Computed values

## zinc diselenite(010) (No. 60), ZnO$_3$ termination above 2 Se, from the bulk band edges
DFT (r2SCAN) results
ionization potential: 7.29 eV

## skutterudite IrP3 (Im-3), (110) surface, ending in 2 P over Ir2P2, from the bulk band edges
DFT (r2SCAN) results
ionization potential: 4.60 eV

## Zn5Te4S (Imm2), (100) surface, ending in Zn5Te4S over Zn5Te4S, from the bulk band edges
r2SCAN+rVV10 results
ionization potential: 5.28 eV

## Al2GeTe (I-42d), (101) surface, ending in half a plane of Al over Te, from the bulk band edges
hybrid DFT (HSE06) results
ionization potential: 5.07 eV

## Mg$_3$Ta$_2$O$_8$(001) (No. 15), Mg termination above O, from the bulk band edges
hybrid DFT (HSE06) results
ionization potential: 8.52 eV

## CoSeO4·5H2O(01-1) surface (P-1), H (out of OH3) termination above H (out of OH), O, half a plane of O, H, H, half a plane of O, O (out of OH), SeH, OH2 (out of OH3) and H, from the bulk band edges
hybrid DFT (HSE06) results
ionization potential: 6.86 eV

## K$_4$W$_2$OCl$_{10}$(114) (No. 139), 2 Cl (out of OCl$_4$) termination above Cl, WCl$_2$, 4 K, WCl$_2$, Cl and OCl$_4$, from the bulk band edges
hybrid DFT (HSE06) results
ionization potential: 5.63 eV

## Mg$_3$TeSe$_2$(33-1) (No. 9), Mg$_2$TeSe$_2$ termination above Mg, from the bulk band edges
r2SCAN+rVV10 results
ionization potential: 6.23 eV

## Ba(ClO$_4$)$_2$·3H$_2$O(11-22) (No. 176), O termination above a half-occupied layer of H and 2 O, from the bulk band edges
hybrid DFT (HSE06) results
ionization potential: 9.08 eV

## Cd$_2$SnSiAs$_4$(110) (No. 82), CdSiAs$_2$ termination above As, from the bulk band edges
hybrid DFT (HSE06) results
ionization potential: 5.39 eV

## PbTiO3 (P2/c), (100) surface, ending in half a plane of Pb over O, from the bulk band edges
DFT (r2SCAN) results
ionization potential: 5.09 eV
experiment: PbTiO3 (P4mm): ionisation energy = 6.9 eV (valence band maximum relative to vacuum)

## Gd$_2$ZnO$_4$(100) (No. 12), O termination above O and Gd, from the bulk band edges
DFT (r2SCAN) results
ionization potential: 6.30 eV